Relaxed structures from a DFT study of Ag on Zn's site next to a vacancy of S in ZnS (F-43m)

They can include metastable forms and reference structures, such as a clean host or a free molecule. Learned potentials proposed many of the starting structures, and made any amorphous part.

A periodic cell (AgS127Zn127, charge +1), relaxed in HSE06:
255
Lattice="-10.8506 10.8506 10.8506 10.8506 -10.8506 10.8506 10.8506 10.8506 -10.8506" pbc="T T T"
Zn 11.216 7.808 -7.808
Zn 7.808 11.217 -7.808
S 9.48 6.774 -6.774
S 6.773 9.48 -6.774
Zn 5.419 5.419 -5.419
Zn 10.855 5.386 -5.386
Zn 8.15 8.15 -5.38
Zn 10.846 10.847 -5.38
Zn 5.385 10.855 -5.386
S 4.067 4.068 -4.068
S 9.482 4.061 -4.061
S 14.91 4.076 -4.076
S 6.783 6.783 -4.073
S 12.204 6.785 -4.072
S 4.06 9.483 -4.061
S 6.785 12.204 -4.072
S 4.075 14.91 -4.076
S 9.496 9.497 -4.048
Zn 5.41 2.703 -2.704
Zn 10.847 2.705 -2.705
Zn 16.275 2.724 -2.724
Zn 2.703 5.411 -2.704
Zn 8.131 5.423 -2.702
Zn 13.564 5.425 -2.709
Zn 5.423 8.132 -2.702
Zn 10.859 8.131 -2.691
Zn 2.704 10.848 -2.705
Zn 8.13 10.859 -2.691
Zn 5.424 13.564 -2.709
Zn 2.724 16.275 -2.724
S 4.051 1.351 -1.351
S 9.488 1.356 -1.356
S 14.919 1.362 -1.362
S 20.203 1.437 -1.437
S 1.351 4.052 -1.351
S 6.776 4.067 -1.359
S 12.201 4.072 -1.36
S 4.067 6.776 -1.359
S 9.492 6.781 -1.355
S 1.355 9.489 -1.356
S 6.78 9.492 -1.355
S 4.071 12.202 -1.36
S 1.362 14.919 -1.362
S 1.437 20.204 -1.437
Ag 0.222 0.223 -0.223
Zn 5.424 0.008 -0.008
Zn 10.842 0.001 -0.001
Zn 16.23 -0.004 0.004
Zn 2.718 2.719 0.035
Zn 8.131 2.713 -0.001
Zn 13.553 2.716 -0.007
Zn 0.007 5.424 -0.008
Zn 5.432 5.433 0.001
Zn 10.847 5.425 0.004
Zn 2.712 8.132 -0.001
Zn 8.142 8.142 0.005
Zn 0.001 10.843 -0.001
Zn 5.424 10.848 0.004
Zn 2.715 13.554 -0.007
Zn -0.005 16.231 0.004
S 12.205 1.356 1.349
S 17.602 1.391 1.33
S 14.901 4.087 1.343
S 1.356 12.206 1.349
S 4.087 14.901 1.343
S 1.391 17.602 1.33
S 4.082 -1.361 1.361
S 9.492 -1.354 1.354
S 14.898 -1.354 1.354
S 6.778 1.358 1.356
S -1.362 4.083 1.361
S 4.089 4.09 1.365
S 9.491 4.067 1.353
S 1.357 6.779 1.356
S 6.787 6.788 1.354
S 12.2 6.787 1.355
S -1.355 9.493 1.354
S 4.067 9.491 1.353
S 9.496 9.497 1.358
S 6.787 12.2 1.355
S -1.355 14.899 1.354
S 1.436 1.437 1.497
Zn 5.44 -2.714 2.714
Zn 10.845 -2.708 2.708
Zn 16.23 -2.7 2.7
Zn 2.781 0.031 2.718
Zn 8.134 0 2.707
Zn 13.541 0.009 2.72
Zn 5.432 2.722 2.715
Zn 10.843 2.707 2.703
Zn 0.031 2.782 2.718
Zn 16.229 2.762 2.714
Zn -2.714 5.441 2.714
Zn 2.722 5.433 2.715
Zn 8.137 5.427 2.707
Zn 13.551 5.437 2.713
Zn 0 8.134 2.707
Zn 5.426 8.138 2.707
Zn 10.85 8.143 2.716
Zn -2.709 10.845 2.708
Zn 2.707 10.843 2.703
Zn 8.143 10.851 2.716
Zn 0.008 13.542 2.72
Zn 5.436 13.552 2.713
Zn -2.701 16.23 2.7
Zn 2.762 16.229 2.714
S 4.067 -4.068 4.068
S 9.496 -4.063 4.063
S 14.924 -4.067 4.067
S 6.787 -1.357 4.072
S 12.205 -1.358 4.07
S 1.391 -1.33 4.099
S 9.495 1.35 4.063
S -1.33 1.391 4.099
S 4.108 1.367 4.106
S 14.922 1.354 4.066
S -4.068 4.067 4.068
S 1.366 4.108 4.106
S 6.789 4.074 4.073
S 12.21 4.053 4.052
S -1.357 6.787 4.072
S 4.074 6.79 4.073
S 9.493 6.779 4.063
S -4.064 9.496 4.063
S 1.349 9.496 4.063
S 6.778 9.494 4.063
S -1.359 12.206 4.07
S 4.053 12.211 4.052
S -4.068 14.924 4.067
S 1.353 14.923 4.066
Zn 5.43 -5.426 5.426
Zn 10.849 -5.418 5.418
Zn 8.143 -2.713 5.424
Zn 13.552 -2.719 5.427
Zn 5.455 0.003 5.441
Zn 10.846 -0.003 5.426
Zn 2.724 2.724 5.426
Zn 8.137 2.701 5.414
Zn 13.559 2.714 5.426
Zn -5.427 5.431 5.426
Zn 5.424 5.424 5.42
Zn 10.853 5.409 5.395
Zn 0.002 5.456 5.441
Zn -2.713 8.143 5.424
Zn 2.701 8.138 5.414
Zn 8.136 8.137 5.41
Zn -5.418 10.85 5.418
Zn -0.003 10.846 5.426
Zn 5.409 10.854 5.395
Zn -2.719 13.552 5.427
Zn 2.713 13.559 5.426
Zn 2.762 -2.714 5.472
Zn -2.714 2.762 5.472
S 12.217 6.744 6.742
S 6.744 12.217 6.742
S 9.485 -6.761 6.761
S 6.777 -4.061 6.776
S 12.209 -4.074 6.783
S 9.497 -1.36 6.783
S 4.087 -1.343 6.8
S 1.362 1.362 6.782
S 6.798 1.36 6.797
S 12.21 1.351 6.779
S -1.344 4.087 6.8
S 4.075 4.076 6.791
S 9.507 4.051 6.763
S -4.061 6.777 6.776
S 1.36 6.798 6.797
S 6.782 6.783 6.783
S -6.761 9.486 6.761
S -1.36 9.498 6.783
S 4.05 9.508 6.763
S 9.489 9.489 6.768
S -4.075 12.209 6.783
S 1.351 12.211 6.779
Zn 10.815 -8.132 8.132
Zn 8.135 -5.418 8.129
Zn 5.436 -2.713 8.149
Zn 10.851 -2.719 8.138
Zn 2.715 0.006 8.147
Zn 8.147 -0.007 8.143
Zn 0.006 2.716 8.147
Zn 5.424 2.709 8.137
Zn 10.857 2.703 8.135
Zn -2.713 5.437 8.149
Zn 2.708 5.425 8.137
Zn 8.137 5.379 8.088
Zn -5.418 8.136 8.129
Zn -0.008 8.147 8.143
Zn 5.378 8.137 8.088
Zn 10.881 8.132 8.069
Zn -8.132 10.816 8.132
Zn -2.719 10.851 8.138
Zn 2.703 10.857 8.135
Zn 8.132 10.882 8.069
S 6.744 -6.742 9.484
S 4.053 -4.052 9.49
S 9.494 -4.072 9.493
S 6.787 -1.355 9.501
S 1.356 -1.349 9.496
S -1.35 1.356 9.496
S 4.071 1.36 9.5
S 9.501 1.355 9.495
S -4.053 4.053 9.49
S 1.36 4.072 9.5
S 6.785 4.072 9.497
S -6.743 6.744 9.484
S -1.355 6.787 9.501
S 4.072 6.785 9.497
S 9.52 6.752 9.459
S -4.072 9.494 9.493
S 1.354 9.501 9.495
S 6.751 9.521 9.459
Zn 7.808 7.808 10.485
Zn 8.132 -8.069 10.819
Zn 5.409 -5.395 10.848
Zn 8.13 2.691 10.842
Zn -5.395 5.409 10.848
Zn 5.385 5.386 10.846
Zn -8.069 8.132 10.819
Zn 2.691 8.131 10.842
Zn 2.707 -2.703 10.858
Zn 8.143 -2.716 10.85
Zn 0.001 0.001 10.859
Zn 5.424 -0.004 10.853
Zn -2.704 2.707 10.858
Zn 2.704 2.705 10.853
Zn -0.005 5.425 10.853
Zn -2.717 8.143 10.85
S 6.778 -4.063 12.207
S 4.067 -1.353 12.21
S 1.355 1.356 12.212
S 6.78 1.355 12.209
S -1.353 4.067 12.21
S 4.06 4.061 12.218
S -4.064 6.779 12.207
S 1.355 6.781 12.209
S 6.773 6.774 12.221
Zn 5.426 -2.707 13.563
Zn 2.712 0.001 13.57
Zn 0 2.713 13.57
Zn 5.423 2.702 13.57
Zn -2.708 5.427 13.563
Zn 2.701 5.423 13.57
S 4.074 -4.073 14.911
S 1.357 -1.356 14.922
S -1.357 1.358 14.922
S 4.067 1.359 14.925
S -4.074 4.074 14.911
S 1.358 4.067 14.925
Zn 2.721 -2.715 16.268
Zn 0.007 0.008 16.277
Zn -2.715 2.722 16.268
Zn 2.703 2.703 16.29
S 1.351 1.351 17.649

A periodic cell (AgS127Zn127, charge -1), relaxed in r2SCAN:
255
Lattice="-10.7804 10.7804 10.7804 10.7804 -10.7804 10.7804 10.7804 10.7804 -10.7804" pbc="T T T"
S 9.432 9.433 -9.432
Zn 10.784 8.088 -8.08
S 9.433 6.737 -6.736
S 14.824 6.731 -6.732
S 6.732 9.436 -6.731
Zn 8.084 8.085 -5.389
Zn 5.376 10.781 -5.377
S 14.824 4.044 -4.041
S 6.735 6.735 -4.043
S 12.132 6.731 -4.04
S 4.023 9.438 -4.023
S 9.434 9.432 -4.041
S 6.736 12.129 -4.038
S 4.04 14.821 -4.039
Zn 16.185 2.72 -2.679
Zn 8.088 5.374 -2.711
Zn 13.5 5.405 -2.679
Zn 5.382 8.084 -2.693
Zn 10.787 8.083 -2.694
Zn 8.085 10.781 -2.694
Zn 5.379 13.469 -2.688
Zn 2.688 16.16 -2.688
S 14.824 1.352 -1.353
S 12.132 4.044 -1.353
S 9.431 6.728 -1.356
S 4.045 1.348 -1.348
S 9.433 1.348 -1.347
S 1.348 4.044 -1.342
S 6.735 4.041 -1.349
S 4.034 6.741 -1.344
S 6.737 9.432 -1.347
S 4.032 12.119 -1.339
S 1.338 14.813 -1.339
S 6.734 14.822 -1.348
S 4.04 17.516 -1.348
Zn 5.39 0 0.002
Zn 10.784 0.004 0.003
Zn 16.17 0.007 -0.002
Zn 2.692 2.7 0
Zn 8.084 2.696 0.001
Zn 13.496 2.717 0.004
Zn 5.382 5.392 -0.001
Zn 10.787 5.39 -0.002
Zn 2.665 8.084 0
Zn 8.088 8.081 -0.003
Zn 5.384 10.775 0.006
Zn 2.642 13.423 0.011
Zn -0.006 16.166 0.006
Zn 5.373 16.154 0.004
S 9.432 -1.348 1.349
S 14.823 -1.346 1.347
S 12.137 1.357 1.344
S 17.518 1.351 1.347
S 9.434 4.044 1.347
S 14.85 4.07 1.338
S 6.737 6.738 1.347
S 12.13 6.738 1.347
S 4.035 9.431 1.347
S 9.433 9.433 1.348
S 1.272 12.053 1.33
S 6.737 12.129 1.349
S 4.014 14.796 1.342
S 1.347 17.518 1.349
S 4.043 -1.349 1.35
S 1.348 1.347 1.35
S 6.732 1.354 1.352
S -1.346 4.055 1.351
S 4.023 4.061 1.354
S 1.292 6.787 1.356
Zn -0.215 8.266 2.483
Zn 5.39 -2.698 2.703
Zn 10.781 -2.699 2.701
Zn 16.17 -2.694 2.696
Zn 2.694 0.001 2.7
Zn 8.081 0.001 2.701
Zn 13.475 0.004 2.697
Zn 18.861 0.004 2.697
Zn -0.011 2.707 2.685
Zn 5.376 2.707 2.696
Zn 10.783 2.695 2.697
Zn 16.171 2.709 2.694
Zn 2.649 5.431 2.682
Zn 8.085 5.391 2.696
Zn 13.488 5.391 2.694
Zn 5.384 8.09 2.691
Zn 10.784 8.082 2.697
Zn 2.665 10.774 2.689
Zn 8.087 10.785 2.7
Zn -0.007 13.446 2.689
Zn 5.382 13.474 2.699
Zn -2.691 16.166 2.691
Zn 2.693 16.163 2.699
S 9.431 -4.042 4.047
S 14.826 -4.044 4.044
S 6.737 -1.349 4.047
S 12.128 -1.346 4.043
S -1.346 1.347 4.045
S 4.042 1.348 4.047
S 9.434 1.348 4.043
S 14.822 1.351 4.044
S -4.038 4.044 4.045
S 6.736 4.046 4.044
S 12.131 4.043 4.044
S 1.341 4.051 4.038
S 4.032 6.745 4.035
S 9.435 6.732 4.05
S -1.341 6.786 3.99
S 1.273 9.414 3.97
S 6.736 9.434 4.044
S -1.367 12.054 3.969
S 4.027 12.119 4.035
S -4.036 14.813 4.035
S 1.338 14.809 4.035
S 6.73 14.824 4.049
S 1.357 -1.352 4.053
Zn -0.015 5.431 5.347
Zn 2.643 8.095 5.34
Zn -2.686 13.424 5.34
Zn 5.405 -5.375 5.416
Zn 10.778 -5.389 5.405
Zn 2.716 -2.692 5.413
Zn 8.09 -2.689 5.413
Zn 13.473 -2.696 5.396
Zn 0.003 0.001 5.391
Zn 5.39 -0.002 5.405
Zn 10.769 -0.011 5.403
Zn -2.697 2.7 5.389
Zn 2.688 2.703 5.385
Zn 8.084 2.693 5.396
Zn 13.469 2.689 5.399
Zn 5.379 5.396 5.385
Zn 10.78 5.377 5.403
Zn 16.169 5.389 5.384
Zn -2.697 8.084 5.362
Zn 8.084 8.085 5.392
Zn -0.007 10.774 5.362
Zn 5.382 10.784 5.39
Zn 2.695 13.476 5.392
Zn -5.385 16.16 5.385
Zn 0.003 16.163 5.39
S 12.129 -4.038 6.74
S 1.351 1.348 6.739
S 6.742 1.349 6.74
S 12.121 1.342 6.747
S 4.04 4.045 6.737
S -1.343 4.061 6.721
S -4.04 6.741 6.731
S 1.338 6.745 6.729
S 6.734 6.736 6.737
S 12.128 6.736 6.742
S -6.72 9.438 6.721
S -1.35 9.431 6.732
S 4.015 9.427 6.712
S 9.431 9.435 6.74
S -4.036 12.12 6.729
S 1.338 12.12 6.725
S 6.73 12.133 6.74
S -6.736 14.821 6.737
S -1.354 14.796 6.712
S 9.422 -6.71 6.767
S 6.748 -4.032 6.761
S 4.07 -1.358 6.767
S 9.434 -1.345 6.751
S 9.438 4.024 6.757
Zn 10.778 -8.072 8.087
Zn 13.468 -5.391 8.085
Zn 10.758 -2.727 8.124
Zn 2.708 -0.002 8.087
Zn 8.052 -0.022 8.123
Zn 13.43 -0.014 8.127
Zn 10.765 2.65 8.127
Zn 0 2.707 8.073
Zn 5.389 2.688 8.085
Zn -2.698 5.392 8.079
Zn 2.688 5.396 8.076
Zn 8.083 5.383 8.088
Zn -5.39 8.084 8.079
Zn -0.006 8.09 8.081
Zn 5.373 8.089 8.07
Zn 10.78 8.086 8.087
Zn -8.074 10.781 8.073
Zn -2.691 10.775 8.081
Zn 2.693 10.784 8.079
Zn 8.082 10.787 8.086
Zn -5.385 13.469 8.076
Zn 0.003 13.474 8.079
Zn 8.128 -5.304 8.172
Zn 5.476 -2.652 8.172
S 9.431 -9.43 9.434
S 6.748 -6.715 9.444
S 4.065 -4.032 9.444
S 1.35 -1.349 9.434
S 4.044 1.349 9.439
S -1.345 1.354 9.428
S 1.348 4.046 9.432
S 6.74 4.034 9.437
S -1.35 6.737 9.434
S 4.041 6.736 9.431
S 9.431 6.738 9.434
S -9.428 9.436 9.428
S -4.044 9.432 9.434
S 1.348 9.434 9.433
S 6.728 9.432 9.424
S 9.422 -3.953 9.524
S 6.827 -1.358 9.523
S 12.073 -1.341 9.483
S 9.439 1.293 9.483
Zn 10.758 -5.352 10.749
Zn 5.427 -0.022 10.749
Zn 10.781 -10.776 10.778
Zn 8.09 -8.064 10.787
Zn 5.475 -5.304 10.824
Zn 2.716 -2.689 10.787
Zn 0.004 0.001 10.778
Zn -2.696 2.695 10.781
Zn 2.699 2.693 10.781
Zn 8.083 2.666 10.78
Zn 0 5.391 10.782
Zn 5.391 5.383 10.78
Zn -8.086 8.085 10.781
Zn -2.7 8.081 10.785
Zn 2.695 8.084 10.781
Zn 8.08 8.088 10.777
Zn 10.565 -0.215 10.962
Ag 8.714 -2.066 11.415
S 6.826 -3.954 12.119
S 4.055 -1.345 12.131
S 1.346 1.348 12.131
S 6.786 1.293 12.136
S -1.35 4.043 12.131
S 4.061 4.024 12.134
S 9.43 4.036 12.127
S -4.053 6.728 12.128
S 1.353 6.732 12.132
S 6.737 6.738 12.128
Zn 8.265 -0.214 13.264
Zn 8.053 -5.353 13.455
Zn 5.427 -2.727 13.455
Zn 2.707 -0.011 13.466
Zn 0 2.695 13.48
Zn 5.431 2.65 13.462
Zn -2.698 5.39 13.483
Zn 2.706 5.377 13.477
S 4.043 -4.038 14.826
S 1.346 -1.346 14.825
S 6.786 -1.341 14.771
S 4.05 1.342 14.818
S -1.353 1.357 14.834
S 1.348 4.043 14.828
Zn 5.43 -0.014 16.127
Zn 2.699 -2.696 16.17
Zn 0 0.004 16.172
Zn -2.693 2.717 16.193
Zn 2.703 2.689 16.166
S 1.348 1.351 17.519

A periodic cell (AgS127Zn127, charge -1), relaxed in HSE06:
255
Lattice="-10.8506 10.8506 10.8506 10.8506 -10.8506 10.8506 10.8506 10.8506 -10.8506" pbc="T T T"
Ag 10.244 10.245 -10.245
Zn 10.675 8.342 -8.342
Zn 8.341 10.676 -8.341
S 9.509 6.852 -6.852
S 6.852 9.51 -6.852
S 14.91 6.789 -6.789
S 12.157 9.489 -6.836
S 9.488 12.158 -6.836
S 6.788 14.911 -6.788
Zn 10.84 5.475 -5.474
Zn 8.144 8.144 -5.453
Zn 13.522 8.153 -5.47
Zn 5.474 10.841 -5.474
Zn 8.152 13.523 -5.47
Zn 5.424 5.425 -5.425
Zn 16.267 5.432 -5.432
Zn 5.431 16.267 -5.432
S 4.067 4.068 -4.068
S 9.5 4.095 -4.095
S 14.916 4.072 -4.072
S 6.789 6.789 -4.082
S 12.199 6.791 -4.08
S 4.094 9.5 -4.095
S 9.495 9.496 -4.076
S 6.79 12.2 -4.08
S 4.071 14.916 -4.072
Zn 5.4 2.698 -2.698
Zn 10.847 2.728 -2.728
Zn 16.282 2.714 -2.714
Zn 2.697 5.401 -2.698
Zn 8.134 5.427 -2.719
Zn 13.557 5.432 -2.723
Zn 5.426 8.135 -2.719
Zn 10.845 8.144 -2.718
Zn 2.727 10.848 -2.728
Zn 8.143 10.846 -2.718
Zn 5.431 13.558 -2.723
Zn 2.714 16.283 -2.714
S 9.495 1.365 -1.365
S 14.927 1.354 -1.354
S 6.776 4.068 -1.363
S 12.208 4.071 -1.359
S 17.628 4.069 -1.352
S 4.067 6.777 -1.363
S 9.493 6.781 -1.357
S 14.915 6.782 -1.358
S 1.365 9.495 -1.365
S 6.781 9.494 -1.357
S 4.07 12.209 -1.359
S 1.353 14.928 -1.354
S 6.781 14.916 -1.358
S 4.069 17.629 -1.353
S 4.047 1.346 -1.346
S 20.349 1.275 -1.275
S 1.345 4.047 -1.346
S 1.275 20.349 -1.275
Zn 5.403 -0.005 0.005
Zn 10.847 0.004 -0.004
Zn 16.305 0.001 -0.001
Zn 2.629 2.63 0.043
Zn 8.131 2.713 -0.002
Zn 13.571 2.711 -0.002
Zn 19.01 2.676 -0.033
Zn -0.006 5.404 0.005
Zn 5.405 5.405 0.003
Zn 10.851 5.425 0
Zn 16.277 5.422 -0.001
Zn 2.712 8.131 -0.002
Zn 8.134 8.135 0.002
Zn 0.004 10.848 -0.004
Zn 5.424 10.852 0
Zn 2.711 13.571 -0.002
Zn 0.001 16.306 -0.001
Zn 5.421 16.278 -0.002
Zn 2.676 19.011 -0.033
S 4.044 4.044 1.347
S 4.057 -1.358 1.358
S 9.493 -1.356 1.356
S 14.926 -1.355 1.355
S 1.275 1.275 1.352
S 17.686 1.307 1.362
S 6.778 1.357 1.355
S 12.206 1.357 1.355
S -1.359 4.057 1.358
S 9.492 4.069 1.355
S 14.937 4.051 1.361
S 1.356 6.779 1.355
S 6.773 6.773 1.351
S 12.212 6.776 1.359
S -1.357 9.494 1.356
S 4.068 9.493 1.355
S 9.494 9.495 1.357
S 1.356 12.207 1.355
S 6.775 12.212 1.359
S -1.355 14.926 1.355
S 4.051 14.938 1.361
S 1.307 17.686 1.362
Zn 5.413 -2.701 2.701
Zn 10.848 -2.716 2.716
Zn 16.303 -2.706 2.706
Zn 2.676 0.033 2.69
Zn 8.133 0.004 2.713
Zn 13.568 -0.005 2.707
Zn 0.033 2.676 2.69
Zn 5.412 2.713 2.711
Zn 10.849 2.712 2.713
Zn 16.32 2.672 2.698
Zn -2.702 5.413 2.701
Zn 2.712 5.412 2.711
Zn 8.134 5.426 2.714
Zn 13.576 5.414 2.712
Zn 0.003 8.133 2.713
Zn 5.425 8.135 2.714
Zn 10.854 8.137 2.717
Zn -2.717 10.849 2.716
Zn 2.712 10.85 2.713
Zn 8.137 10.855 2.717
Zn -0.005 13.569 2.707
Zn 5.413 13.576 2.712
Zn -2.707 16.303 2.706
Zn 2.672 16.321 2.698
S 9.498 -4.077 4.077
S 14.932 -4.061 4.061
S 6.782 -1.358 4.07
S 12.207 -1.357 4.069
S 14.93 1.349 4.06
S 4.069 1.352 4.072
S 9.491 1.362 4.075
S 1.352 4.069 4.072
S 6.778 4.07 4.07
S 12.208 4.065 4.069
S -1.359 6.783 4.07
S 4.069 6.779 4.07
S 9.492 6.781 4.068
S -4.078 9.499 4.077
S 1.361 9.492 4.075
S 6.78 9.493 4.068
S -1.358 12.208 4.069
S 4.064 12.209 4.069
S -4.062 14.933 4.061
S 1.349 14.931 4.06
Zn 10.847 -5.445 5.446
Zn 8.136 -2.716 5.425
Zn 13.569 -2.716 5.424
Zn 0 0.001 5.396
Zn 5.421 0.001 5.423
Zn 10.85 0.001 5.425
Zn 2.714 2.714 5.419
Zn 8.138 2.726 5.437
Zn 13.573 2.707 5.419
Zn 0.001 5.421 5.423
Zn 5.431 5.432 5.434
Zn 10.851 5.427 5.429
Zn -2.716 8.137 5.425
Zn 2.725 8.138 5.437
Zn 8.149 8.149 5.437
Zn -5.446 10.848 5.445
Zn 10.845 10.846 5.447
Zn 0 10.851 5.425
Zn 5.427 10.852 5.429
Zn -2.716 13.57 5.424
Zn 2.706 13.574 5.418
S 9.503 -6.806 6.806
S 6.78 -4.072 6.781
S 12.213 -4.074 6.783
S 4.051 -1.361 6.763
S 9.495 -1.358 6.782
S 1.353 1.354 6.773
S 6.781 1.358 6.786
S 12.209 1.358 6.78
S -1.362 4.051 6.763
S 4.071 4.072 6.785
S 9.489 4.087 6.8
S -4.072 6.78 6.781
S 1.358 6.782 6.786
S 6.788 6.789 6.79
S 12.202 6.778 6.781
S -6.807 9.503 6.806
S -1.359 9.496 6.782
S 4.087 9.489 6.799
S 9.492 9.492 6.793
S -4.074 12.213 6.783
S 1.358 12.21 6.78
S 6.778 12.203 6.781
Zn 8.139 -5.438 8.138
Zn 5.413 -2.712 8.125
Zn 10.852 -2.719 8.138
Zn 2.711 0.002 8.13
Zn 8.137 0 8.138
Zn 0.001 2.711 8.13
Zn 5.431 2.723 8.144
Zn 10.852 2.721 8.139
Zn -2.713 5.414 8.125
Zn 2.723 5.432 8.144
Zn -5.439 8.14 8.138
Zn -0.001 8.138 8.138
Zn -2.72 10.853 8.138
Zn 2.72 10.853 8.139
Zn 10.807 -8.221 8.221
Zn 8.152 5.47 8.179
Zn 5.47 8.153 8.178
Zn 10.883 8.16 8.174
Zn -8.221 10.808 8.221
Zn 8.16 10.884 8.174
S 9.495 -4.072 9.494
S 1.356 -1.355 9.494
S 6.775 -1.359 9.489
S -1.355 1.357 9.494
S 4.07 1.359 9.492
S 9.495 1.356 9.494
S 1.359 4.071 9.492
S 6.79 4.08 9.501
S -1.36 6.776 9.489
S 4.079 6.791 9.501
S 9.488 6.836 9.543
S -4.072 9.496 9.494
S 1.356 9.496 9.494
S 6.835 9.489 9.543
Zn 8.137 -2.717 10.847
Zn 5.425 0 10.85
Zn 0 5.425 10.85
Zn -2.718 8.137 10.847
Zn 2.712 -2.712 10.851
Zn 0.004 0.004 10.853
Zn -2.713 2.712 10.851
Zn 2.728 2.728 10.853
Zn 8.143 2.718 10.855
Zn 5.474 5.474 10.86
Zn 2.717 8.144 10.855
Zn 8.341 8.341 11.025
S 6.78 -4.068 12.209
S 4.068 -1.355 12.209
S 1.365 1.365 12.206
S 6.781 1.357 12.208
S -1.355 4.068 12.209
S 4.094 4.095 12.201
S -4.069 6.781 12.208
S 1.356 6.781 12.208
S 6.851 6.852 12.192
Zn 5.425 -2.714 13.566
Zn 2.712 0.003 13.57
Zn 0.002 2.713 13.57
Zn 5.426 2.72 13.566
Zn -2.714 5.426 13.566
Zn 2.719 5.427 13.566
S 4.069 -4.07 14.922
S 1.356 -1.355 14.923
S -1.356 1.357 14.923
S 4.067 1.363 14.924
S -4.071 4.07 14.922
S 1.362 4.068 14.924
Zn 2.712 -2.711 16.289
Zn -2.712 2.713 16.289
Zn 2.697 2.698 16.301
S 1.345 1.346 17.654
